{"compound": "CrB-type ScSi", "system": "(111) single crystal, transport along [1-10], fully diffuse surface scattering (p = 0)", "method": "r2SCAN + a Boltzmann size-effect model", "remark": "not checked against measurements; its bulk resistivity comes from a calculation that missed its lab check", "thin-film resistivity at 295 K and 5 nm thickness [uOhm cm]": 74.5, "thin-film resistivity at 295 K and 10 nm thickness [uOhm cm]": 53.3, "thin-film resistivity at 295 K and 20 nm thickness [uOhm cm]": 42.4}
{"compound": "RuSb", "space_group": "Pnma", "system": "single-crystalline, (100) top surface, in-plane current with I ⟂ [010], specularity parameter p = 0 at all surfaces", "method": "r2SCAN + a Boltzmann size-effect model", "remark": "not checked against measurements; its bulk resistivity comes from a calculation that missed its lab check", "thin-film resistivity at 295 K and 5 nm thickness [uOhm cm]": 87.6, "thin-film resistivity at 295 K and 10 nm thickness [uOhm cm]": 78.9, "thin-film resistivity at 295 K and 20 nm thickness [uOhm cm]": 75.1}
{"compound": "YNi4B", "space_group": "P6/mmm", "system": "(11-20) single crystal, transport along [0001], fully diffuse surface scattering (p = 0)", "method": "r2SCAN + a Boltzmann size-effect model", "remark": "not checked against measurements; its bulk resistivity comes from a calculation that missed its lab check", "thin-film resistivity at 295 K and 5 nm thickness [uOhm cm]": 13.9, "thin-film resistivity at 295 K and 10 nm thickness [uOhm cm]": 11.8, "thin-film resistivity at 295 K and 20 nm thickness [uOhm cm]": 10.8}
{"compound": "Sc2RuIn", "space_group": "P4/mmm", "system": "single-crystalline, (101) top surface, in-plane current with I ⟂ [010], specularity parameter p = 0 at all surfaces", "method": "r2SCAN + a Boltzmann size-effect model", "remark": "not checked against measurements; its bulk resistivity comes from a calculation that missed its lab check", "thin-film resistivity at 295 K and 5 nm thickness [uOhm cm]": 28.2, "thin-film resistivity at 295 K and 10 nm thickness [uOhm cm]": 19.5, "thin-film resistivity at 295 K and 20 nm thickness [uOhm cm]": 14.8}
{"compound": "LuSi", "space_group": "Cmcm", "system": "monocrystalline, zero surface specularity, mean over crystallographic orientations", "method": "RPBE + a Boltzmann size-effect model", "remark": "not checked against measurements; its bulk resistivity comes from a calculation that missed its lab check", "thin-film resistivity at 295 K and 5 nm thickness [uOhm cm]": 63.8, "thin-film resistivity at 295 K and 10 nm thickness [uOhm cm]": 48.6, "thin-film resistivity at 295 K and 20 nm thickness [uOhm cm]": 40.5, "thin-film resistivity at 295 K and 50 nm thickness [uOhm cm]": 35.9}
{"compound": "HfNi2Si2", "space_group": "I4/mmm", "system": "(001) single crystal, transport along [100], fully diffuse surface scattering (p = 0)", "method": "r2SCAN + a Boltzmann size-effect model", "remark": "not checked against measurements; its bulk resistivity comes from a calculation that missed its lab check", "thin-film resistivity at 295 K and 5 nm thickness [uOhm cm]": 28.0, "thin-film resistivity at 295 K and 10 nm thickness [uOhm cm]": 22.3, "thin-film resistivity at 295 K and 20 nm thickness [uOhm cm]": 18.9}
{"compound": "LiCu2Ge", "space_group": "Fm-3m", "system": "(001) single crystal, transport along [110], fully diffuse surface scattering (p = 0)", "method": "r2SCAN + a Boltzmann size-effect model", "remark": "not checked against measurements; its bulk resistivity comes from a calculation that missed its lab check", "thin-film resistivity at 295 K and 5 nm thickness [uOhm cm]": 17.3, "thin-film resistivity at 295 K and 10 nm thickness [uOhm cm]": 12.7, "thin-film resistivity at 295 K and 20 nm thickness [uOhm cm]": 9.92}
{"compound": "CrB-type TaB", "system": "single-crystalline, (011) top surface, in-plane current with I ⟂ [100], specularity parameter p = 0 at all surfaces", "method": "r2SCAN + a Boltzmann size-effect model", "remark": "not checked against measurements; its bulk resistivity comes from a calculation that missed its lab check", "thin-film resistivity at 295 K and 5 nm thickness [uOhm cm]": 20.5, "thin-film resistivity at 295 K and 10 nm thickness [uOhm cm]": 14.6, "thin-film resistivity at 295 K and 20 nm thickness [uOhm cm]": 11.3}
{"compound": "palladosilicide (Pd2Si)", "system": "(10-10) single crystal, transport along [0001], fully diffuse surface scattering (p = 0)", "method": "r2SCAN + a Boltzmann size-effect model", "remark": "not checked against measurements; its bulk resistivity comes from a calculation that missed its lab check; the phonons aren't converged", "thin-film resistivity at 295 K and 5 nm thickness [uOhm cm]": 30.7, "thin-film resistivity at 295 K and 10 nm thickness [uOhm cm]": 24.6, "thin-film resistivity at 295 K and 20 nm thickness [uOhm cm]": 21.3}
{"compound": "Heusler LuCu2In", "system": "(110) single crystal, transport along [1-10], fully diffuse surface scattering (p = 0)", "method": "r2SCAN + a Boltzmann size-effect model", "remark": "not checked against measurements; its bulk resistivity comes from a calculation that missed its lab check", "thin-film resistivity at 295 K and 5 nm thickness [uOhm cm]": 28.6, "thin-film resistivity at 295 K and 10 nm thickness [uOhm cm]": 21.9, "thin-film resistivity at 295 K and 20 nm thickness [uOhm cm]": 17.9}
{"compound": "theta-CuAl2", "space_group": "I4/mcm", "system": "averaged over orientations, single crystal with fully diffuse surfaces", "method": "PBEsol + a Boltzmann size-effect model", "remark": "not checked against measurements; its bulk resistivity comes from a calculation that missed its lab check", "thin-film resistivity at 295 K and 5 nm thickness [uOhm cm]": 12.1, "thin-film resistivity at 295 K and 10 nm thickness [uOhm cm]": 8.72, "thin-film resistivity at 295 K and 20 nm thickness [uOhm cm]": 6.87, "thin-film resistivity at 295 K and 50 nm thickness [uOhm cm]": 5.71}
{"compound": "Y2Rh3Ge", "space_group": "R-3m", "system": "monocrystalline, zero surface specularity, mean over crystallographic orientations", "method": "r2SCAN + a Boltzmann size-effect model", "remark": "not checked against measurements; its bulk resistivity comes from a calculation that missed its lab check", "thin-film resistivity at 295 K and 5 nm thickness [uOhm cm]": 49.3, "thin-film resistivity at 295 K and 10 nm thickness [uOhm cm]": 40.4, "thin-film resistivity at 295 K and 20 nm thickness [uOhm cm]": 35.9, "thin-film resistivity at 295 K and 50 nm thickness [uOhm cm]": 33.4}
{"compound": "D019 MoRh3", "space_group": "P63/mmc", "system": "averaged over orientations, single crystal with fully diffuse surfaces", "method": "r2SCAN + a Boltzmann size-effect model", "remark": "not checked against measurements; its bulk resistivity comes from a calculation that missed its lab check", "thin-film resistivity at 295 K and 5 nm thickness [uOhm cm]": 30.0, "thin-film resistivity at 295 K and 10 nm thickness [uOhm cm]": 24.9, "thin-film resistivity at 295 K and 20 nm thickness [uOhm cm]": 22.2, "thin-film resistivity at 295 K and 50 nm thickness [uOhm cm]": 20.6}
{"compound": "CaZn5", "space_group": "P6/mmm", "system": "single-crystalline, (10-11) top surface, in-plane current with I ⟂ [-12-10], specularity parameter p = 0 at all surfaces", "method": "r2SCAN + a Boltzmann size-effect model", "remark": "not checked against measurements; its bulk resistivity comes from a calculation that missed its lab check", "thin-film resistivity at 295 K and 5 nm thickness [uOhm cm]": 33.5, "thin-film resistivity at 295 K and 10 nm thickness [uOhm cm]": 22.4, "thin-film resistivity at 295 K and 20 nm thickness [uOhm cm]": 16.8}
{"compound": "Li2AuGa", "space_group": "F-43m", "system": "monocrystalline, zero surface specularity, mean over crystallographic orientations", "method": "RPBE + a Boltzmann size-effect model", "remark": "not checked against measurements; its bulk resistivity comes from a calculation that missed its lab check", "thin-film resistivity at 295 K and 5 nm thickness [uOhm cm]": 19.6, "thin-film resistivity at 295 K and 10 nm thickness [uOhm cm]": 15.2, "thin-film resistivity at 295 K and 20 nm thickness [uOhm cm]": 12.9, "thin-film resistivity at 295 K and 50 nm thickness [uOhm cm]": 11.5}
{"compound": "AlB2", "space_group": "P6/mmm", "system": "(11-20) top surface, current in that plane and perpendicular to [0001], single crystal with fully diffuse surfaces", "method": "r2SCAN + a Boltzmann size-effect model", "remark": "not checked against measurements; its bulk resistivity comes from a calculation that missed its lab check", "thin-film resistivity at 295 K and 5 nm thickness [uOhm cm]": 8.88, "thin-film resistivity at 295 K and 10 nm thickness [uOhm cm]": 7.16, "thin-film resistivity at 295 K and 20 nm thickness [uOhm cm]": 5.96}
{"compound": "LuRu", "space_group": "Pm-3m", "system": "monocrystalline, zero surface specularity, mean over crystallographic orientations", "method": "r2SCAN + a Boltzmann size-effect model", "remark": "not checked against measurements; its bulk resistivity comes from a calculation that missed its lab check", "thin-film resistivity at 295 K and 5 nm thickness [uOhm cm]": 14.4, "thin-film resistivity at 295 K and 10 nm thickness [uOhm cm]": 10.8, "thin-film resistivity at 295 K and 20 nm thickness [uOhm cm]": 8.80, "thin-film resistivity at 295 K and 50 nm thickness [uOhm cm]": 7.63}
{"compound": "CaAg", "space_group": "Cmcm", "system": "(011) top surface, current along [100], single crystal with fully diffuse surfaces", "method": "r2SCAN + a Boltzmann size-effect model", "remark": "not checked against measurements; its bulk resistivity comes from a calculation that missed its lab check", "thin-film resistivity at 295 K and 5 nm thickness [uOhm cm]": 27.1, "thin-film resistivity at 295 K and 10 nm thickness [uOhm cm]": 21.2, "thin-film resistivity at 295 K and 20 nm thickness [uOhm cm]": 18.0}
{"compound": "L12 Pt3Ag", "system": "single-crystalline, (001) top surface, in-plane current with I ⟂ [100], specularity parameter p = 0 at all surfaces", "method": "r2SCAN + a Boltzmann size-effect model", "remark": "not checked against measurements; its bulk resistivity comes from a calculation that missed its lab check", "thin-film resistivity at 295 K and 5 nm thickness [uOhm cm]": 15.8, "thin-film resistivity at 295 K and 10 nm thickness [uOhm cm]": 12.9, "thin-film resistivity at 295 K and 20 nm thickness [uOhm cm]": 11.1}
{"compound": "epsilon-NiIn", "space_group": "P6/mmm", "system": "(11-20) top surface, current in that plane and perpendicular to [0001], single crystal with fully diffuse surfaces", "method": "r2SCAN + a Boltzmann size-effect model", "remark": "not checked against measurements; its bulk resistivity comes from a calculation that missed its lab check", "thin-film resistivity at 295 K and 5 nm thickness [uOhm cm]": 45.4, "thin-film resistivity at 295 K and 10 nm thickness [uOhm cm]": 34.7, "thin-film resistivity at 295 K and 20 nm thickness [uOhm cm]": 28.7}
{"compound": "Ti5Si3", "space_group": "P63/mcm", "system": "(0001) top surface, current along [11-20], single crystal with fully diffuse surfaces", "method": "r2SCAN + a Boltzmann size-effect model", "remark": "not checked against measurements; its bulk resistivity comes from a calculation that missed its lab check", "thin-film resistivity at 295 K and 5 nm thickness [uOhm cm]": 86.0, "thin-film resistivity at 295 K and 10 nm thickness [uOhm cm]": 72.9, "thin-film resistivity at 295 K and 20 nm thickness [uOhm cm]": 66.4}
{"compound": "NiAs-type CuSn", "space_group": "P63/mmc", "system": "averaged over orientations, single crystal with fully diffuse surfaces", "method": "r2SCAN + SOC + a Boltzmann size-effect model", "remark": "not checked against measurements; its bulk resistivity comes from a calculation that missed its lab check", "thin-film resistivity at 295 K and 5 nm thickness [uOhm cm]": 14.6, "thin-film resistivity at 295 K and 10 nm thickness [uOhm cm]": 10.5, "thin-film resistivity at 295 K and 20 nm thickness [uOhm cm]": 8.30, "thin-film resistivity at 295 K and 50 nm thickness [uOhm cm]": 6.91}
{"compound": "Cu3Sn", "space_group": "P63/mmc", "system": "(0001) top surface, current in that plane and perpendicular to [11-20], single crystal with fully diffuse surfaces", "method": "r2SCAN + a Boltzmann size-effect model", "remark": "not checked against measurements; its bulk resistivity comes from a calculation that missed its lab check", "thin-film resistivity at 295 K and 5 nm thickness [uOhm cm]": 14.0, "thin-film resistivity at 295 K and 10 nm thickness [uOhm cm]": 11.2, "thin-film resistivity at 295 K and 20 nm thickness [uOhm cm]": 9.49}
{"compound": "CsCl-type ScCu", "system": "(111) single crystal, transport along [10-1], fully diffuse surface scattering (p = 0)", "method": "r2SCAN + a Boltzmann size-effect model", "remark": "not checked against measurements; its bulk resistivity comes from a calculation that missed its lab check", "thin-film resistivity at 295 K and 5 nm thickness [uOhm cm]": 33.5, "thin-film resistivity at 295 K and 10 nm thickness [uOhm cm]": 27.7, "thin-film resistivity at 295 K and 20 nm thickness [uOhm cm]": 25.0}